ordered In<sub>0.5</sub>Ga<sub>0.5</sub>As<sub>0.5</sub>Sb<sub>0.5</sub> (space group P222<sub>1</sub>, #17); LDA; calculated band gap 0.00 eV